Computed values

LiNbO3-type ZnGeO₃, rhodium on the germanium site, x_Rh = 25% / r2SCAN meta-GGA / a-axis lattice constant 5.051 Å / c 13.18 Å / average bond length at the dopant site (6 nearest neighbors) 1.998 Å / atomic volume change ΔΩ/Ω0 2.391 %
CsKSb3 [Fmmm], Sr substituting for K, 1 in 6 / HSE06 hybrid DFT / theoretical gap between the highest occupied and lowest unoccupied levels 0.000 eV
MoCr₄ intermetallic [I4/m], (1 0 0) surface, t_film = 12.9 Å / r²SCAN+rVV10 / electronic DOS in a window of about ±0.2 eV centered on the Fermi energy 0.776 states/eV per atom
TiRhCu [Cmcm] / PET-OMat-S (machine-learned potential) / arithmetic mean of the Voigt and Reuss shear moduli 44.52 GPa / E_Hill 122.0 GPa / highest Γ-point phonon frequency of the simulation cell 260.0 cm^-1 / Poisson's ratio (Voigt–Reuss–Hill average) 0.370 / isotropic aggregate VP 5.123 km s⁻¹ / transverse sound velocity vt of the polycrystalline aggregate 2.324 km s⁻¹
Co2AlSi2 [P-3m1], Tl substituting for Al, 1 in 6 / GGA-PBEsol / substitutional energy 3.36 eV
NiCu₂Al intermetallic [I4̄m2], (1 0 0) surface, t_film = 7.2 Å / WC / theoretical bandgap 0.00 eV
Co₉B₂Si₄ [I4̄2m], neutral cobalt vacancy (12-fold site), 30-atom supercell / r2SCAN meta-GGA / largest displacement of a host atom 0.198 Å
AgBS₂ [C2/c] / HSE06 hybrid DFT (remark: doubtful: it relaxed to a cell whose proportions differ from the given one's by over 8%) / theoretical bandgap 2.87 eV
CdGeTeO₆ [P312], neutral cadmium self-interstitial, 27-atom simulation cell, with respect to the elemental phases / GGA-PBEsol / formation enthalpy 2.41 eV
Y2CoPdC [C2/m] / r2SCAN meta-GGA / mean atomic volume 17.6 Å³ per atom
titanium iron rhodium boride Ti₂FeRh₅B₂ [P4/mbm], neutral rhodium vacancy (4-fold site), 40-atom simulation cell, with respect to the elemental phases / mBEEF (remark: doubtful: it includes the strain energy of another functional's geometry) / formation enthalpy 2.16 eV
Ag8Zn2Ga [C2/m] / HSE06 hybrid DFT / theoretical bandgap 0.00 eV